Simulation summary

| Compound | Symmetry | Method | Result |
|---|---|---|---|
| PtTl2Br2Cl4 | #139 | r2SCAN+rVV10 | rms thermal displacement of Cl atoms parallel to c at 298 K 0.176 Å; 298 K rms displacement ⟨u_⊥c²⟩^(1/2) of chlorine atoms 0.165 Å |
| YCr2Si2 | I4/mmm | r²SCAN | rms thermal displacement of Y atoms parallel to c at 298 K 0.071 Å; 298 K rms displacement ⟨u_⊥c²⟩^(1/2) of yttrium atoms 0.067 Å; rms thermal displacement of Cr atoms parallel to c at 298 K 0.063 Å; 298 K rms displacement ⟨u_⊥c²⟩^(1/2) of chromium atoms 0.077 Å; rms thermal displacement of Si atoms parallel to c at 298 K 0.071 Å; 298 K rms displacement ⟨u_⊥c²⟩^(1/2) of silicon atoms 0.074 Å |
| Mg3Ba2Si4 | #12 | r²SCAN | rms vibrational amplitude of Si in the a direction at 298 K 0.086 Å; root-mean-square displacement of silicon atoms along b at 298 K 0.096 Å; rms thermal displacement of Si atoms parallel to c at 298 K 0.086 Å |
| WK2Br6 | #87 | r2SCAN+U+rVV10 | rms thermal displacement of K atoms parallel to c at 298 K 0.197 Å; 298 K rms displacement ⟨u_⊥c²⟩^(1/2) of potassium atoms 0.204 Å; rms thermal displacement of W atoms parallel to c at 298 K 0.127 Å; 298 K rms displacement ⟨u_⊥c²⟩^(1/2) of tungsten atoms 0.131 Å; rms thermal displacement of Br atoms parallel to c at 298 K 0.172 Å; 298 K rms displacement ⟨u_⊥c²⟩^(1/2) of bromine atoms 0.162 Å |
| PtNiZnO4 | #74 | r2SCAN+U | rms vibrational amplitude of Pt in the a direction at 298 K 0.056 Å; root-mean-square displacement of platinum atoms along b at 298 K 0.047 Å; rms thermal displacement of Pt atoms parallel to c at 298 K 0.053 Å; rms vibrational amplitude of O in the a direction at 298 K 0.073 Å; root-mean-square displacement of oxygen atoms along b at 298 K 0.067 Å; rms thermal displacement of O atoms parallel to c at 298 K 0.071 Å |
| Ho2SrS4 | #62 | r²SCAN | rms vibrational amplitude of S in the a direction at 298 K 0.095 Å; root-mean-square displacement of sulfur atoms along b at 298 K 0.084 Å; rms thermal displacement of S atoms parallel to c at 298 K 0.091 Å |
| PdCuAgF6 | #102 | r²SCAN | rms thermal displacement of Ag atoms parallel to c at 298 K 0.100 Å; 298 K rms displacement ⟨u_⊥c²⟩^(1/2) of silver atoms 0.122 Å; rms thermal displacement of Cu atoms parallel to c at 298 K 0.088 Å; 298 K rms displacement ⟨u_⊥c²⟩^(1/2) of copper atoms 0.095 Å; rms thermal displacement of Pd atoms parallel to c at 298 K 0.088 Å; 298 K rms displacement ⟨u_⊥c²⟩^(1/2) of palladium atoms 0.095 Å |
| ScKS2 | #166 | r²SCAN | rms thermal displacement of K atoms parallel to c at 298 K 0.107 Å; 298 K rms displacement ⟨u_⊥c²⟩^(1/2) of potassium atoms 0.121 Å; rms thermal displacement of Sc atoms parallel to c at 298 K 0.091 Å; 298 K rms displacement ⟨u_⊥c²⟩^(1/2) of scandium atoms 0.085 Å; rms thermal displacement of S atoms parallel to c at 298 K 0.088 Å; 298 K rms displacement ⟨u_⊥c²⟩^(1/2) of sulfur atoms 0.087 Å |
| TaFeMg2O6 | #146 | r2SCAN+U | rms thermal displacement of Mg atoms parallel to c at 298 K 0.076 Å; 298 K rms displacement ⟨u_⊥c²⟩^(1/2) of magnesium atoms 0.070 Å; rms thermal displacement of Fe atoms parallel to c at 298 K 0.065 Å; 298 K rms displacement ⟨u_⊥c²⟩^(1/2) of iron atoms 0.062 Å; rms thermal displacement of Ta atoms parallel to c at 298 K 0.054 Å; 298 K rms displacement ⟨u_⊥c²⟩^(1/2) of tantalum atoms 0.054 Å |
| CdP2O6 | #15 | r²SCAN | rms vibrational amplitude of Cd in the a direction at 298 K 0.098 Å; root-mean-square displacement of cadmium atoms along b at 298 K 0.097 Å; rms thermal displacement of Cd atoms parallel to c at 298 K 0.099 Å; rms vibrational amplitude of P in the a direction at 298 K 0.093 Å; root-mean-square displacement of phosphorus atoms along b at 298 K 0.090 Å; rms thermal displacement of P atoms parallel to c at 298 K 0.100 Å |
| wurtzite-stannite MnCu2GeS4 | - | r²SCAN | rms vibrational amplitude of Ge in the a direction at 298 K 0.090 Å; root-mean-square displacement of germanium atoms along b at 298 K 0.089 Å; rms thermal displacement of Ge atoms parallel to c at 298 K 0.087 Å; rms vibrational amplitude of S in the a direction at 298 K 0.098 Å; root-mean-square displacement of sulfur atoms along b at 298 K 0.098 Å; rms thermal displacement of S atoms parallel to c at 298 K 0.094 Å |
| HgMgS2 | #160 | r²SCAN | rms thermal displacement of Mg atoms parallel to c at 298 K 0.130 Å; 298 K rms displacement ⟨u_⊥c²⟩^(1/2) of magnesium atoms 0.127 Å; rms thermal displacement of Hg atoms parallel to c at 298 K 0.169 Å; 298 K rms displacement ⟨u_⊥c²⟩^(1/2) of mercury atoms 0.183 Å; rms thermal displacement of S atoms parallel to c at 298 K 0.125 Å; 298 K rms displacement ⟨u_⊥c²⟩^(1/2) of sulfur atoms 0.131 Å |
| BeZnSi2N4 | #82 | r²SCAN | rms thermal displacement of Zn atoms parallel to c at 298 K 0.064 Å; 298 K rms displacement ⟨u_⊥c²⟩^(1/2) of zinc atoms 0.059 Å; rms thermal displacement of Be atoms parallel to c at 298 K 0.070 Å; 298 K rms displacement ⟨u_⊥c²⟩^(1/2) of beryllium atoms 0.071 Å; rms thermal displacement of Si atoms parallel to c at 298 K 0.049 Å; 298 K rms displacement ⟨u_⊥c²⟩^(1/2) of silicon atoms 0.050 Å |
| ZrCu2Ba2S5 | #12 | r²SCAN | rms vibrational amplitude of Zr in the a direction at 298 K 0.099 Å; root-mean-square displacement of zirconium atoms along b at 298 K 0.097 Å; rms thermal displacement of Zr atoms parallel to c at 298 K 0.092 Å; rms vibrational amplitude of S in the a direction at 298 K 0.094 Å; root-mean-square displacement of sulfur atoms along b at 298 K 0.091 Å; rms thermal displacement of S atoms parallel to c at 298 K 0.093 Å |
| CoMgSrF6 | #163 | r2SCAN+U | rms thermal displacement of F atoms parallel to c at 298 K 0.131 Å; 298 K rms displacement ⟨u_⊥c²⟩^(1/2) of fluorine atoms 0.118 Å |
| montebrasite (LiAlPO5H) | - | r²SCAN | rms vibrational amplitude of H in the a direction at 298 K 0.131 Å; root-mean-square displacement of hydrogen atoms along b at 298 K 0.157 Å; rms thermal displacement of H atoms parallel to c at 298 K 0.135 Å; rms vibrational amplitude of P in the a direction at 298 K 0.054 Å; root-mean-square displacement of phosphorus atoms along b at 298 K 0.055 Å; rms thermal displacement of P atoms parallel to c at 298 K 0.060 Å |
| O′3-type Co2Na3SbO6 | - | r2SCAN+U | rms vibrational amplitude of Sb in the a direction at 298 K 0.055 Å; root-mean-square displacement of antimony atoms along b at 298 K 0.054 Å; rms thermal displacement of Sb atoms parallel to c at 298 K 0.060 Å; rms vibrational amplitude of O in the a direction at 298 K 0.074 Å; root-mean-square displacement of oxygen atoms along b at 298 K 0.074 Å; rms thermal displacement of O atoms parallel to c at 298 K 0.076 Å |
| IrHoGe2 | #71 | r²SCAN | rms vibrational amplitude of Ge in the a direction at 298 K 0.091 Å; root-mean-square displacement of germanium atoms along b at 298 K 0.069 Å; rms thermal displacement of Ge atoms parallel to c at 298 K 0.077 Å |
| Ba7PdB6O18 | #148 | r²SCAN | rms thermal displacement of Ba atoms parallel to c at 298 K 0.097 Å; 298 K rms displacement ⟨u_⊥c²⟩^(1/2) of barium atoms 0.100 Å; rms thermal displacement of Pd atoms parallel to c at 298 K 0.063 Å; 298 K rms displacement ⟨u_⊥c²⟩^(1/2) of palladium atoms 0.073 Å; rms thermal displacement of B atoms parallel to c at 298 K 0.085 Å; 298 K rms displacement ⟨u_⊥c²⟩^(1/2) of boron atoms 0.091 Å |
| Ga2PtCa | #63 | r²SCAN | rms vibrational amplitude of Ca in the a direction at 298 K 0.100 Å; root-mean-square displacement of calcium atoms along b at 298 K 0.090 Å; rms thermal displacement of Ca atoms parallel to c at 298 K 0.110 Å; rms vibrational amplitude of Pt in the a direction at 298 K 0.079 Å; root-mean-square displacement of platinum atoms along b at 298 K 0.084 Å; rms thermal displacement of Pt atoms parallel to c at 298 K 0.093 Å |
| olivine-type HoNaGeO4 | - | r²SCAN | rms vibrational amplitude of Ge in the a direction at 298 K 0.067 Å; root-mean-square displacement of germanium atoms along b at 298 K 0.074 Å; rms thermal displacement of Ge atoms parallel to c at 298 K 0.067 Å; rms vibrational amplitude of O in the a direction at 298 K 0.087 Å; root-mean-square displacement of oxygen atoms along b at 298 K 0.092 Å; rms thermal displacement of O atoms parallel to c at 298 K 0.085 Å |
| ThSc3Rb3Te8 | #166 | r2SCAN+rVV10 | rms thermal displacement of Rb atoms parallel to c at 298 K 0.129 Å; 298 K rms displacement ⟨u_⊥c²⟩^(1/2) of rubidium atoms 0.160 Å; rms thermal displacement of Sc atoms parallel to c at 298 K 0.123 Å; 298 K rms displacement ⟨u_⊥c²⟩^(1/2) of scandium atoms 0.105 Å; rms thermal displacement of Th atoms parallel to c at 298 K 0.129 Å; 298 K rms displacement ⟨u_⊥c²⟩^(1/2) of thorium atoms 0.099 Å |
| Sr2LiSiO4F | #11 | r²SCAN | rms vibrational amplitude of Li in the a direction at 298 K 0.108 Å; root-mean-square displacement of lithium atoms along b at 298 K 0.103 Å; rms thermal displacement of Li atoms parallel to c at 298 K 0.112 Å; rms vibrational amplitude of Sr in the a direction at 298 K 0.089 Å; root-mean-square displacement of strontium atoms along b at 298 K 0.095 Å; rms thermal displacement of Sr atoms parallel to c at 298 K 0.074 Å |
| Ti2V4O9 | P-3c1 | r2SCAN+U | rms thermal displacement of Ti atoms parallel to c at 298 K 0.057 Å; 298 K rms displacement ⟨u_⊥c²⟩^(1/2) of titanium atoms 0.062 Å; rms thermal displacement of V atoms parallel to c at 298 K 0.058 Å; 298 K rms displacement ⟨u_⊥c²⟩^(1/2) of vanadium atoms 0.058 Å; rms thermal displacement of O atoms parallel to c at 298 K 0.071 Å; 298 K rms displacement ⟨u_⊥c²⟩^(1/2) of oxygen atoms 0.068 Å |
| chalcopyrite ZnGeAs2 | - | r²SCAN | rms thermal displacement of Zn atoms parallel to c at 298 K 0.106 Å; 298 K rms displacement ⟨u_⊥c²⟩^(1/2) of zinc atoms 0.105 Å; rms thermal displacement of Ge atoms parallel to c at 298 K 0.085 Å; 298 K rms displacement ⟨u_⊥c²⟩^(1/2) of germanium atoms 0.088 Å; rms thermal displacement of As atoms parallel to c at 298 K 0.088 Å; 298 K rms displacement ⟨u_⊥c²⟩^(1/2) of arsenic atoms 0.088 Å |
| ZnMg5N4 | #59 | r²SCAN | rms vibrational amplitude of Mg in the a direction at 298 K 0.081 Å; root-mean-square displacement of magnesium atoms along b at 298 K 0.082 Å; rms thermal displacement of Mg atoms parallel to c at 298 K 0.071 Å; rms vibrational amplitude of Zn in the a direction at 298 K 0.073 Å; root-mean-square displacement of zinc atoms along b at 298 K 0.073 Å; rms thermal displacement of Zn atoms parallel to c at 298 K 0.087 Å |
| FeLa3O6 | #36 | r2SCAN+U | rms vibrational amplitude of O in the a direction at 298 K 0.094 Å; root-mean-square displacement of oxygen atoms along b at 298 K 0.089 Å; rms thermal displacement of O atoms parallel to c at 298 K 0.086 Å |
| Cu3TaTeSe3 | R3m | r²SCAN | rms thermal displacement of Se atoms parallel to c at 298 K 0.104 Å; 298 K rms displacement ⟨u_⊥c²⟩^(1/2) of selenium atoms 0.101 Å |
| CeSr2O4 | #55 | r²SCAN | rms vibrational amplitude of Sr in the a direction at 298 K 0.074 Å; root-mean-square displacement of strontium atoms along b at 298 K 0.087 Å; rms thermal displacement of Sr atoms parallel to c at 298 K 0.076 Å; rms vibrational amplitude of Ce in the a direction at 298 K 0.073 Å; root-mean-square displacement of cerium atoms along b at 298 K 0.068 Å; rms thermal displacement of Ce atoms parallel to c at 298 K 0.058 Å |
| SrSc3B4O12 | #155 | r²SCAN | rms thermal displacement of O atoms parallel to c at 298 K 0.107 Å; 298 K rms displacement ⟨u_⊥c²⟩^(1/2) of oxygen atoms 0.090 Å |
| Na2AgF4 | P21/c | r²SCAN | rms vibrational amplitude of Na in the a direction at 298 K 0.129 Å; root-mean-square displacement of sodium atoms along b at 298 K 0.133 Å; rms thermal displacement of Na atoms parallel to c at 298 K 0.131 Å; rms vibrational amplitude of Ag in the a direction at 298 K 0.116 Å; root-mean-square displacement of silver atoms along b at 298 K 0.113 Å; rms thermal displacement of Ag atoms parallel to c at 298 K 0.113 Å |
| Ni3Cs4F10 | #64 | r2SCAN+U | rms vibrational amplitude of Cs in the a direction at 298 K 0.121 Å; root-mean-square displacement of cesium atoms along b at 298 K 0.123 Å; rms thermal displacement of Cs atoms parallel to c at 298 K 0.144 Å; rms vibrational amplitude of Ni in the a direction at 298 K 0.096 Å; root-mean-square displacement of nickel atoms along b at 298 K 0.101 Å; rms thermal displacement of Ni atoms parallel to c at 298 K 0.093 Å |